Simulation summary

We ran r2SCAN+SOC on the (10-10) surface of Sc4Pd2AuGa in R-3m (6.7 Å film) and found that its work function φ is 3.4 eV.
We ran r2SCAN+D3(BJ)-ATM on the (10-10) surface of Sc3Zn4Si2 in P-62m (5.6 Å film) and found that its work function φ is 3.5 eV.
When the (10$\bar{1}$0) face of KRhTe$_2$ in No. 164 (7.1 Å film) is calculated with TM, the work function φ is 4.1 eV.
We ran HSE06 hybrid DFT on a slab cut parallel to the (100) plane of Mg$_2$Ir$_3$Zn$_6$ (about 9 Å thick (on the ordered crystal's own axes), with Cd for the outermost Mg) and found that its work function φ is 4.1 eV.
We ran TM on the (11$\bar{2}$0) face of BaGa$_2$Ge$_2$ in No. 164 (10.8 Å film) and found that its work function φ is 3.2 eV.
When a (100) film of RuZn3 (about 7 Å thick) is calculated with DFT (PBEsol), the work function φ is 4.4 eV.
We ran rev-vdW-DF2 on the (10$\bar{1}$0) face of Mg$_3$Pd$_4$Al$_2$ in No. 164 (11.3 Å film) and found that its work function φ is 4.0 eV.
When the (11$\bar{2}$0) face of Pd$_2$Te$_3$ in No. 148 (10.6 Å film) is calculated with r2SCAN meta-GGA, the work function φ is 5.0 eV.
We ran DFT (PBEsol) on the (1 0 0) face of YFe$_4$As$_2$ in No. 136 (10.7 Å film) and found that its work function φ is 4.6 eV.
When a two-dimensional structure of HfTa$_2$SnSe$_8$ in No. 10 (1 layer) is calculated with rVV10, the work function φ is 5.4 eV.
When the (11-20) surface of PtCuAl in P-3m1 (6.4 Å film) is calculated with HSE06 hybrid DFT, the work function φ is 4.9 eV.
We ran r2SCAN meta-GGA on the (110) surface of Fe3Pd5 in P4/mmm (3.8 Å film) and found that its work function φ is 4.7 eV.
When the (0001) face of Zr$_3$NO in No. 148 (15.6 Å film) is calculated with r2SCAN meta-GGA, the work function φ is 4.1 eV.
When the (10$\bar{1}$0) face of Ag$_2$CrO$_2$ in No. 164 (7.6 Å film) is calculated with PBEsol+U, the work function φ is 4.9 eV.
We ran r2SCAN meta-GGA on the (010) surface of Ag3Zn3Al2 in C2/m (6.9 Å film) and found that its work function φ is 4.6 eV.
When the (1 0 1) face of TaV$_2$W$_3$ in No. 123 (11.8 Å film) is calculated with r2SCAN-L, the work function φ is 3.9 eV.
We ran HSE12s on a two-dimensional structure of V$_2$MoS$_6$ in No. 12 (1 layer) and found that its work function φ is 5.8 eV.
When the (0 0 1) face of YGeBi in No. 63 (12.4 Å film) is calculated with vdW-DF3-opt2, the work function φ is 4.0 eV.
We ran DFT (PBEsol) on the (110) surface of MnFe2PdNi2 in P4mm (3.7 Å film) and found that its work function φ is 4.7 eV.
We ran MS-PBEl on the (1 1 0) Al4NiIrRu4 surface in P4mm, #99 (8.3 Å thick) and found that its work function φ is 4.8 eV.
When the (1 1 0) face of Zr$_4$AgZn in No. 123 (6.9 Å film) is calculated with HISS+SOC, the work function φ is 4.1 eV.
We ran r2SCAN meta-GGA on the (10$\bar{1}$0) face of FeCo$_4$Pt in No. 191 (10.4 Å film) and found that its work function φ is 4.3 eV.
We ran r2SCAN+rVV10 on the (0 0 1) face of Fe$_2$Ir in No. 12 (11.7 Å film) and found that its work function φ is 4.8 eV.
When the (1 0 0) face of IrPdGe$_2$ in No. 31 (5.4 Å film) is calculated with OFR2, the work function φ is 4.6 eV.